Formula; Functional; Remark; Activation energy from the adsorbed reactant [eV]
RuH(PF₂)₂(PF₃)₂* → Ru(PF₂)₂(PF₃)₂* + H* on Ru(0001); r2SCAN+rVV10//rev-vdW-DF2; "the same calculation in rev-vdW-DF2 missed its lab check; a bond is so stretched that an adsorbate may be little more than its pieces"; 0.04